First-principles data

- Si2N2O (Cmc21), Mn on Si's site, net spin 3 μB at charge 0 and 4 μB at charge -1: hybrid DFT (HSE06) acceptor ionization energy (-1/0) 2.11 eV, (-1/0) CTL below the CBM 4.48 eV
- ordered Hf₀.₅Zr₀.₅O₂ (Pc, #7), Ta substituting for Hf, net spin 0 μB at charge +1 and 1 μB at charge 0: DD-r²SCAN (0/+1) CTL above the VBM 4.99 eV, donor ionization energy (0/+1) 1.34 eV
- cubic diamond (carbon), Sn-vacancy complex (Sn_{C}–Vac_{C}), net spin 1 μB at charge -1 and 0 μB at charge -2: HISS (remark: this method missed its lab check) (-2/-1) CTL above the VBM 3.31 eV, (-2/-1) CTL below the CBM 2.71 eV
- magnesium aluminium oxide spinel, Nb substituting for Mg: hybrid DFT (HSE06) (remark: less sure for a partly filled d or f shell; the host's gap may be too narrow) (+2/+3) CTL above the VBM 3.00 eV, (+2/+3) CTL below the CBM 4.18 eV, (+1/+2) CTL above the VBM 3.81 eV, (+1/+2) CTL below the CBM 3.37 eV, (0/+1) CTL above the VBM 6.07 eV, donor ionization energy (0/+1) 1.11 eV
- an extra Ni atom in hydrogenated amorphous silicon carbide (SiC:H) with 42% H, mean over cells' lowest sites: DFT (r2SCAN) (remark: not checked against measurements; the glass is a bond-switching model) (0/+2) CTL above the VBM 0.03 eV, acceptor ionization energy (-1/0) 2.12 eV
- corundum (aluminium oxide), Ga–vacancy complex (Ga_{Al}–Vac_{O}), in its lowest form at each charge: hybrid DFT (HSE06) (remark: not checked against measurements) acceptor ionization energy (-1/0) 7.20 eV, pressure coefficient of ε(0/-1) − E_V 31 meV/GPa, pressure derivative of the (0/-1) level depth below the conduction-band minimum 21 meV/GPa
- free-standing phosphorene monolayer with Ni at one P site: r²SCAN+rVV10 (remark: such values missed their lab check) acceptor ionization energy (-1/0) 0.63 eV, (-1/0) CTL below the CBM 0.40 eV, charge-state transition energy E(0/-1) on the absolute vacuum scale -4.57 eV
- GaAl7N8 (Cm), Re on Ga's site, an ordered alloy: G₀W₀@r²SCAN + r²SCAN relaxation energies (remark: spin-orbit coupling matters here, and is left out; less sure for a partly filled d or f shell; the host's gap may be too narrow; not converged with the cell's size; not checked against measurements) (0/+1) CTL above the VBM 3.54 eV
- sphalerite (zinc(II) sulfide), Na–H complex (Na_{Zn}–Hᵢ), in its lowest form at each charge: DFT (r2SCAN) (remark: the pair may not be bound; not checked against measurements) (-2/0) CTL above the VBM 2.28 eV, pressure coefficient of ε(0/-2) − E_V 1 meV/GPa, pressure derivative of the (0/-2) level depth below the conduction-band minimum 57 meV/GPa
- rhombohedral barium titanium oxide, Ir substituting for Ti: r²SCAN with HSE06 band edges (remark: spin-orbit coupling matters here, and is left out; less sure for a partly filled d or f shell; the host's gap is unsure) (+2/+3) CTL above the VBM 0.78 eV, (+2/+3) CTL below the CBM 3.18 eV
- boron nitride (F4̄3m, #216), Be–C complex (Be_{B}–C_{N}), in its lowest form at each charge: hybrid DFT (HSE06) (remark: the pair may not be bound; not checked against measurements) (-2/-1) CTL above the VBM 3.28 eV, pressure coefficient of ε(-1/-2) − E_V 4 meV/GPa, pressure derivative of the (-1/-2) level depth below the conduction-band minimum 0 meV/GPa
- added Sn atom in hydrogenated amorphous silicon carbide with 42% H (SiC:H), mean over cells' lowest sites: DFT (r2SCAN) (remark: not checked against measurements; the glass is a bond-switching model) (0/+1) CTL above the VBM 0.24 eV